Calculated properties

crystal	space group	case	method	remark	principal ¹³⁹La hyperfine value (smallest in size) [MHz]	principal ¹³⁹La hyperfine value (middle in size) [MHz]	principal ¹³⁹La hyperfine value (largest in size) [MHz]
hexagonal La₂O₃	P-3m1	silicon–germanium defect pair (Si_La–Ge_La), charge -1, spin 1/2, about C1 symmetry, nucleus: La with 7 O at 2.36 to 2.80 Å, 3.41 Å from the atom with the most spin	HSE06	this charge is never the stable one; the isotropic part lacks core polarization	-3.32	-11.7	-12.9